## ordered Ba₀.₅Sr₁.₅MgAs₂ (Cm), uniaxial strain ∥ [001]: +0.75%
PBEsol results
wavenumber of the lowest-lying optical phonon at the Brillouin zone centre (negative if imaginary): 66.82 1/cm

## BaZn₂AgSi (I4mm)
PET-OMAD-S (machine-learned potential) results
compression modulus: 56 GPa

## IrNiSn₄ (P4/mmm)
AM05 results
enthalpy of formation: -0.27 eV/atom

## Zr3In2Ga (P4/mmm)
PBEsol results
electrical resistivity at 300 K: 19.7 uOhm cm

## LaNi2Ga2 (I4/mmm)
PET-OMat-S (machine-learned potential) results
wavenumber of the lowest-lying optical phonon at the Brillouin zone centre (negative if imaginary): -27.77 1/cm

## Hf₂ZrS₃Se₃ (P3m1)
GLLB-SC results
electron band mass: 0.62 m_e

## zinc metatitanate (ZnTiO₃) (Cmc2₁), uniaxial strain ∥ [010]: +3%
r²SCAN results
lattice constant a: 3.005 Å
lattice parameter b: 14.12 Å
c-axis lattice parameter: 5.036 Å
ρ: 5.013 g/cm³
average nearest-neighbor distance: 1.900 Å
mean ε_trans: -0.814 %
measured: unstrained ZnTiO3 (R-3): density = 5.16 g/cm³

## BaAg₂Se₂ (I4/mmm)
DSH results
calculated minimum direct band gap: 1.711 eV

## MgHgS2 (Cm)
r²SCAN results
V/N: 24.2 Å³/atom

## Cs₄AgI₃ (Cmmm), 4 GPa
r²SCAN results
remark: without LO-TO splitting
highest Γ-point phonon frequency: 118 1/cm

## ilmenite-type zinc metastannate (R3̄), (0001) in-plane biaxial strain of +3%
PBEsol results
remark: without LO-TO splitting
highest Γ-point phonon frequency: 574 1/cm

## CaBeSbH (P3m1)
AM05 results
hole effective mass (harmonic mean over directions): 0.535 m_e

## ScRu2P2 (I4/mmm)
r2SCAN-L results
V/N: 14.8 Å³/atom

## Mg2Ni4AsP3 (Amm2), +3.6% shear strain between [100] and [001]
HSE06 results
calculated band gap: 0.00 eV

## BiSbTe₃ (C2/m)
MACE-MPA-0+D3(BJ) (machine-learned potential) results
highest Gamma-point phonon wavenumber of the calculated cell: 171.6 1/cm
ΔH_mix relative to Sb₂Te₃ (P3̄m1) and Bi₂Te₃ (P3̄m1): 0.939 meV atom⁻¹

## BaSrS2O8 (R-3), at 15 GPa
HSE06 results
dilatation ΔV/V: -18.49 %